Computed values

Compound  Symmetry  Case  Method  Result
ZrPtAl  P-62m  -  r²SCAN  mean phonon frequency (Zr) 148 cm-1; mean phonon frequency (Pt) 105 cm-1; mean phonon frequency (Al) 279 cm-1
Ba8PtSi2O14  C2/m  conduction-band electrons  r2SCAN with spin–orbit coupling  Seebeck coefficient at 600 K (doping 1e+18 per cm³) -727 μV/K; Seebeck coefficient at 600 K (doping 1e+19 per cm³) -529 μV/K; Seebeck coefficient at 600 K (doping 1e+20 per cm³) -329 μV/K; Seebeck coefficient at 600 K (doping 1e+21 per cm³) -116 μV/K
Ca4AsPO  I4mm  -  r²SCAN  elastic constant (C11) 143 GPa; elastic constant (C12) 22.7 GPa; elastic constant (C13) 31.4 GPa; elastic constant (C33) 114 GPa; elastic constant (C44) 42.7 GPa; elastic constant (C66) 43.1 GPa
Y3MgAlS7  P6_3  conduction-band electrons  r2SCAN with spin–orbit coupling  Seebeck coefficient at 600 K (doping 1e+18 per cm³) -711 μV/K; Seebeck coefficient at 600 K (doping 1e+19 per cm³) -512 μV/K; Seebeck coefficient at 600 K (doping 1e+20 per cm³) -314 μV/K; Seebeck coefficient at 600 K (doping 1e+21 per cm³) -117 μV/K
CaB2C2  I4/mcm  -  HSE06 with spin–orbit coupling  undoped conductivity over relaxation time (a, 600 K) 0.00093 ×10¹⁸ per Ω m s; undoped conductivity over relaxation time (a, 900 K) 0.043 ×10¹⁸ per Ω m s; undoped conductivity over relaxation time (c, 600 K) 0.00069 ×10¹⁸ per Ω m s; undoped conductivity over relaxation time (c, 900 K) 0.032 ×10¹⁸ per Ω m s
protactinium(IV) chloride (PaCl4)  I4_1/amd  -  r2SCAN+rVV10 and HSE06  electronic permittivity 3.75; ionic permittivity 7.69; refractive index 1.94; birefringence 0.135; reflectance below the gap 0.102; electronic polarisability 15.0 Å³ per formula unit
Y3Rh2PdSn3  P-62m  -  PBEsol with spin–orbit coupling  electron phonon coupling lambda 0.30; three lowest branches share of lambda 30 %; superconducting temperature 0.00 K; superconducting temperature anisotropic 0.00 K; Sommerfeld coefficient with phonon enhancement 12 mJ/(K² mol of formula units); states of both spins at Fermi level 0.42 per eV per atom
BaMnSi2S6  C2/c  absolute temperature 300 K  r²SCAN  frequency below which heat is carried (50%) 45 cm-1; frequency below which heat is carried (90%) 389 cm-1
Sr2As  I4/mmm  -  r2SCAN+rVV10  mean phonon frequency 101 cm-1; Debye temperature of the mean phonon frequency 194 K; widest phonon gap 0 cm-1; zero point energy 18.8 meV/atom; isochoric specific heat at 298 K 0.293 J/(g K)
KNd(SO4)2  P-1  -  r²SCAN  formation energy -2.26 eV/atom
AuCrSe4  P2/m  absolute temperature 600 K  r²SCAN  lattice thermal conductivity within one 100 nm grain (a) 1.6 W/(m K); lattice thermal conductivity within one 100 nm grain (b) 8.0 W/(m K); lattice thermal conductivity within one 100 nm grain (c) 2.3 W/(m K)
Ag3AsSe4  Pmn2_1  -  r2SCAN+rVV10  energy above hull 39 meV/atom; cohesive energy 3.01 eV/atom; density 6.03 g/cm³
BaErAgSe3  Cmcm  -  r2SCAN+rVV10  vibrational free energy (50 K) 20 meV/atom; vibrational free energy (100 K) 13 meV/atom; vibrational free energy (200 K) -14 meV/atom; vibrational free energy (298 K) -53 meV/atom; vibrational free energy (600 K) -217 meV/atom; vibrational free energy (1000 K) -495 meV/atom
X1-holmium oxyorthosilicate  -  absolute temperature 600 K  r²SCAN  cubic forces at classical thermal displacements percent of harmonic 19; four phonon percent of heat carrying phonons scattering 18; tunnelling percent of conductivity 41
Sn4Se3S  Pm  -  r2SCAN+rVV10 and r2SCAN  strongest Raman line 153 cm-1; strongest Raman line percent of area 30; strongest Raman line efficiency 43000 ×10⁻⁹ per cm per sr; total Raman efficiency 140000 ×10⁻⁹ per cm per sr; mean electronic permittivity 14.45
LaSeF  P63/mmc  electrons  HSE06 with spin–orbit coupling  highest power factor over relaxation time (300 K) 2.4 ×10¹⁰ W/(m K² s); highest power factor over relaxation time (600 K) 6.8 ×10¹⁰ W/(m K² s); highest power factor over relaxation time (900 K) 13 ×10¹⁰ W/(m K² s)